First-principles data

DFT-PBEsol predicts that the Zn solute atom at the (111) surface of Cu [Fm-3m, #225] (unreconstructed, with the A step (close-packed, with a square microfacet), on the vicinal (557) surface with terraces 12.4 Å wide, one Zn per 7.6 Å of step, with Zn in place of a top-layer Cu atom at the step's foot) (remark: converged only to about 0.04 eV) has a work function change relative to the clean surface of 0.03 eV.